Computed values

- CoTe2 in P-3m1, Te 3d5/2 core level: hybrid DFT (HSE06) E_B referred to the Fermi level 569.25 eV
- CuTh2(PO4)3 in C2/c: DFT (r2SCAN) root-mean-square displacement of copper atoms along a at 298 K 0.127 Å, r.m.s. amplitude of vibration of copper parallel to the b axis at 298 K 0.114 Å, r.m.s. amplitude of thermal vibration of Cu along the c-axis at T = 298 K 0.151 Å, root-mean-square displacement of thorium atoms along a at 298 K 0.076 Å, r.m.s. amplitude of vibration of thorium parallel to the b axis at 298 K 0.066 Å, r.m.s. amplitude of thermal vibration of Th along the c-axis at T = 298 K 0.072 Å
- KScF4 in C2/m, holes: HSE06+SOC (remark: The holes are so heavy that they may hop rather than move in bands, which the calculation assumes) Seebeck coefficient at 900 K and a carrier concentration of 1e+18 cm⁻³ 889 μV/K, Seebeck coefficient at 900 K and a carrier concentration of 1e+19 cm⁻³ 690 μV/K, Seebeck coefficient at 900 K and a carrier concentration of 1e+20 cm⁻³ 492 μV/K, Seebeck coefficient at 900 K and a carrier concentration of 1e+21 cm⁻³ 293 μV/K
- La₂MgO₂Se₂ in No. 115, at 600 K: DFT (r2SCAN) κ_L along a in a single 100 nm grain 3.7 W/m-K, intragranular κ_lat along the b axis (grain size 100 nm) 3.7 W/m-K, lattice thermal conductivity along the c axis within a single 100 nm grain 0.87 W/m-K
- stannite-type Cu₂CoSiS₄: r2SCAN and PBEsol+U static k value 12.1
- CaMg3Si4O12 in C2, holes: HSE06+SOC Seebeck coefficient at 300 K and a carrier concentration of 1e+18 cm⁻³ 753 μV/K, Seebeck coefficient at 300 K and a carrier concentration of 1e+19 cm⁻³ 554 μV/K, Seebeck coefficient at 300 K and a carrier concentration of 1e+20 cm⁻³ 356 μV/K, Seebeck coefficient at 300 K and a carrier concentration of 1e+21 cm⁻³ 161 μV/K
- Be₄Te₃Se in No. 115: DFT (r2SCAN) lattice vibrational free energy at 50 K 53 meV per atom, lattice vibrational free energy at 100 K 50 meV per atom, lattice vibrational free energy at 200 K 37 meV per atom, lattice vibrational free energy at 298 K 15 meV per atom, lattice vibrational free energy at 600 K -91 meV per atom, lattice vibrational free energy at 1000 K -288 meV per atom
- GaAlO₂ in No. 166, at 600 K: DFT (r2SCAN) (remark: These force constants put the top of the spectrum at 736 cm⁻¹, where frozen waves give 822, so the fit is doubtful) κ_L along a 20 W/m-K, b-axis lattice thermal conductivity 20 W/m-K, lattice thermal conductivity κ_l in the c direction 8.8 W/m-K